Computed values

Calculations on Cd4 S1 Se1 Te2 (No. 6) with GGA-PBE yield a lattice constant a of 7.341 Å, a lattice constant b of 4.484 Å, a lattice constant c of 7.766 Å, a density of 5.299 g/cm³, a mean distance to the nearest neighbour of 2.676 Å and a β of the conventional cell of 90.02 °. Calculations on a free-standing 2D crystal of Mo1 Re1 S4 with GGA-PBE yield a lattice constant a of 3.144 Å, a lattice constant b of 5.564 Å, a mean distance to the nearest neighbour of 2.397 Å and a height between the outermost atoms of 3.266 Å.